Computed values

Crystal; Space group; System; Theory; Result
Fe3Pt5; C2/c; Co substituting for Fe (next to 4 Fe and 8 Pt), 1 in 12; r2SCAN meta-GGA; "mean density of states in a window of roughly ±0.4 eV centred on EF 0.581 states/eV per atom; spin polarisation near the Fermi level -47.06 %; total magnetic moment per cell 45.68 μB; largest on-site spin moment 3.420 μB"
NiCu8Al3; C2; Li substituting for Cu (site 5 of 5), 1 in 32; HSE06 hybrid DFT; mean density of states in a window of roughly ±0.4 eV centred on EF 0.269 states/eV per atom
FeAuZn intermetallic; P4/nmm; -; r2SCAN meta-GGA; "mean density of states in a window of roughly ±0.4 eV centred on EF 0.458 states/eV per atom; spin polarisation near the Fermi level -40.80 %; largest on-site spin moment 2.828 μB"
Ag3Al5 intermetallic; P4mm; -; HSE06 hybrid DFT; mean density of states in a window of roughly ±0.4 eV centred on EF 0.260 states/eV per atom
Heusler ScPd2Sn; Fm-3m; Ti substitutional on Sc, site fraction 1/8; r2SCAN meta-GGA; mean density of states in a window of roughly ±0.4 eV centred on EF 0.454 states/eV per atom
NbW3; P42/mmc; -; BEEF-vdW; mean density of states in a window of roughly ±0.4 eV centred on EF 0.670 states/eV per atom
BaMgAu2Ga; I-4m2; -; HSE06 hybrid DFT; mean density of states in a window of roughly ±0.4 eV centred on EF 0.447 states/eV per atom
Nb3Te2; I4/mmm; neutral Nb-on-Te antisite, 25-atom cell; vdW-DF-cx; mean density of states in a window of roughly ±0.4 eV centred on EF 0.670 states/eV per atom